formula, case, method, remark, result
Al substituting for Hf paired with an O vacancy at the 180° domain wall on (010) in polar orthorhombic (Pca2₁) HfO2, "with the tetragonal pattern kept and the polar layers in register, charge +1, defect at (0, 0, 0) and (-0.25, -0.25, -0.25) of the non-polar parent's cell, 3-fold O site, one defect per 53 Å² of wall", r²SCAN on r²SCAN+rVV10 geometries, "not checked against measurements; the defect partly reverses its neighbours; the wall slides freely from some places; uncorrected for its images' field, which can attract the wall", defect–domain-wall binding energy (positive = attractive) 0.886 eV
substitutional Sn on the Nb site at the 180° (11-20) domain wall of LiNbO3 (R3c), "the Y wall, charge -1, defect at (0.5, 0.5, 0.5) of the non-polar parent's rhombohedral cell, one defect per 82 Å² of wall", r²SCAN+rVV10, "not checked against measurements; uncorrected for its images' field, which can attract the wall", defect–domain-wall binding energy (positive = attractive) 0.165 eV; abs(E_domain 1 − E_domain 2) of the defect 0.001 eV
Be-for-Al substitution at the (21-30) 180° domain wall of wurtzite-structure AlN, "an IDB* with a kink every 2½ cells, whose step moves those kinks, charge -1, one defect per 82 Å² of wall", PBEsol on r²SCAN+rVV10 geometries, "not checked against measurements; uncorrected for its images' field, which can attract the wall", defect–domain-wall binding energy (positive = attractive) 0.140 eV; abs(E_domain 1 − E_domain 2) of the defect 0.000 eV
O in place of N at the 180° domain wall on (21-30) in wurtzite AlN, "an IDB* with a kink every 2½ cells, whose step moves those kinks, charge +1, one defect per 123 Å² of wall", PBEsol on r²SCAN+rVV10 geometries, "not checked against measurements; uncorrected for its images' field, which can attract the wall", defect–domain-wall binding energy (positive = attractive) 0.138 eV; abs(E_domain 1 − E_domain 2) of the defect 0.000 eV